First-principles data

MoPt4 intermetallic [I4/m, tetragonal], +2.4% biaxial strain in the (001) plane by r²SCAN -> strain along the (001) plane normal -2.652 %
BaCaPH [P6_3mc, hexagonal] by GW (G₀W₀@HSE06) -> calculated E_g 3.02 eV
AlS (aluminum monosulfide) [P6_3/mmc, hexagonal] by rev-vdW-DF2 -> calculated E_g (direct) 2.406 eV
Al3GaN4 (aluminum gallium nitride) [P3m1, trigonal] by r²SCAN -> min. optical phonon freq. at Γ (imag. as negative) 138.7 cm⁻¹
W3NbS7Se, atomically thin sheet by r²SCAN -> mean nearest-neighbour (NN) spacing 2.421 angstrom, vertical distance between the top and bottom atoms 3.313 angstrom, unit cell dimension a 3.249 angstrom, length of lattice vector b 11.27 angstrom, ⟨d⟩ from the Nb site to its 6 NNs 2.497 angstrom
BaGeF [R-3m, rhombohedral] by vdW-DF-cx -> density of states within about 0.2 eV of the Fermi energy 0.118 states/eV per atom
Ti2Rh [I4/mmm], at 2.5 GPa by vdW-DF3-opt2 -> density of states within about 0.2 eV of the Fermi energy 0.473 states/eV per atom, ⟨v_F⟩ 4.133 10⁵ m/s
ZnSnH6 (zinc tin hydride) [R-3, rhombohedral] by GGA-PBEsol -> ρ 3.380 g cm⁻³, mean nearest-neighbour (NN) spacing 1.764 angstrom, unit cell dimension a 5.079 angstrom, c-axis length 12.54 angstrom, ⟨d⟩ from the H site to its 2 NNs 1.811 angstrom
Cu2HgTiS4 (copper mercury titanium sulfide) [I-42m, tetragonal], +1.5% uniaxial strain along [100] by WC (remark: doubtful) -> reciprocal of the direction-averaged inverse hole effective mass 0.597 m0
HfV2Te4 (hafnium vanadium telluride) [C2/m, monoclinic] by PET-OMat-S (machine-learned potential) (remark: not the ground state) -> polycrystalline shear modulus in the Voigt-Reuss-Hill approximation 29.20 GPa, E_VRH 72.58 GPa, Poisson's ratio ν_H in the Hill approximation 0.243, longitudinal sound velocity v_l (polycrystalline) 3.458 km s⁻¹, polycrystalline transverse sound velocity 2.015 km s⁻¹, Debye temperature (elastic) 224.4 K
C2N4O4Se3 [C2/c, monoclinic] by r²SCAN+D4 -> E_form 0.35 eV/atom
Cd6Se5Te [P-3m1, trigonal] by vdW-DF-cx -> density of states within about 0.4 eV of the Fermi energy 0.232 states/eV per atom
NaHgSe (sodium mercury selenide) [C2/m, monoclinic], +1% uniaxial strain along [001] by GGA-PBEsol -> volume per atom 27.6 Å³ per atom
Sr2UCu2S5 (strontium uranium copper sulfide) [C2/m, monoclinic], +3% shear strain between [001] and [010] by GGA-PBEsol -> mean nearest-neighbour (NN) spacing 2.452 angstrom, smallest first-neighbour distance of strontium 2.906 angstrom, longest Sr bond length in the first coordination shell 3.596 angstrom
CuCrO4 (copper(II) chromate) [Cmcm, orthorhombic], +1.6% uniaxial strain along [100] by PET-OMat-S (machine-learned potential) -> volume per atom 12.2 Å³ per atom
MgSc2SnO6 [P-6m2] by optPBE-vdW -> reciprocal of the direction-averaged inverse hole effective mass 1.236 m0
LuTa3O9 (lutetium tantalum oxide) [Pnma, orthorhombic] by HSE12 -> calculated E_g (direct) 4.667 eV
CoCu5 intermetallic [C2/m, monoclinic] by EAM (force field) (remark: without LO-TO splitting) -> highest phonon wavenumber at q = 0 (without LO–TO splitting) 287 cm⁻¹
Fr2TeCl6 [Fm-3m, cubic], +1.6% biaxial strain in the (110) plane by HSE -> volume per atom 36.5 Å³ per atom
Ti3Si5C8 [P3m1] by LDA -> net magnetic moment μ 0.00 μ_B/atom
LaYLiAl intermetallic [P4mm, tetragonal] by PET-OMat-S (machine-learned potential) -> min. optical phonon freq. at Γ (imag. as negative) 84.26 cm⁻¹
ilmenite-type CuVO3 [R-3, rhombohedral] by r²SCAN -> median photon energy of the optical transitions 1.540 eV
V2SSe3 [Pmn2_1, orthorhombic], +1.5% biaxial strain in the (001) plane by rev-vdW-DF2 -> net magnetic moment μ 0.20 μ_B/atom
CoNiW2P4 (cobalt nickel tungsten phosphide) [P-3m1, trigonal], at 4.5 GPa by GGA-PBEsol -> density of states within about 0.2 eV of the Fermi energy 0.310 states/eV per atom